HSE06 predicts that Cu1 K1 Se2 Te1 Zr1 [Pnma, #62] has a computed direct gap E_g^dir of 0.48 eV and a computed band gap with SOC of 0.43 eV. HSE06 predicts that Al4 Cu3 La1 O12 [Im-3, #204] has a computed direct gap E_g^dir of 2.82 eV. r²SCAN predicts that Ba1 Lu2 Se4 [Cmcm, #63] has a computed direct gap E_g^dir of 1.70 eV. r2SCAN+U gives Magnéli phase Ti7O13 a computed direct gap E_g^dir of 0.69 eV.